When Zr₄RhZn (No. 97) is calculated with DFT (r2SCAN), the plasma energy ħω_p is 2.65 eV, the rms electron group velocity at EF is 2.51 ×10⁵ m/s, the electrical resistivity times electron MFP is 18.8 ×10⁻¹⁶ Ω m², the plasma frequency along the direction where it is lowest is 2.30 eV, the plasma frequency along the direction where it is highest is 3.24 eV and the product of bulk resistivity and mean free path (ρ0λ) along the optimal axis is 12.7 ×10⁻¹⁶ Ω m². When CrFeB (No. 69) is calculated with DFT (r2SCAN), the plasma energy ħω_p is 1.88 eV, the rms electron group velocity at EF is 1.66 ×10⁵ m/s, the electrical resistivity times electron MFP is 25.5 ×10⁻¹⁶ Ω m², the plasma frequency along the direction where it is lowest is 1.34 eV, the plasma frequency along the direction where it is highest is 2.22 eV and the product of bulk resistivity and mean free path (ρ0λ) along the optimal axis is 18.8 ×10⁻¹⁶ Ω m².